Formula & Symmetry & Case & Functional & non-SOC HSE06 hole DOS mass [mₑ] \\
\hline
AuSiP & R3m & carriers: holes & HSE06 without spin-orbit coupling, at 300 K & 3.37 \\
NaGaTe2 & I4/mcm & carriers: holes & HSE06 without spin-orbit coupling, at 300 K & 1.45 \\